DFT results

Ta₂VCo₃ (space group P6₃/mmc) by GAM → near-Fermi-level density of states (DOS, window half-width ≈ 0.4 eV) 1.268 states/eV per atom
Rh₅Al (space group Cmmm) by HSE03 → near-Fermi-level density of states (DOS, window half-width ≈ 0.4 eV) 0.820 states/eV per atom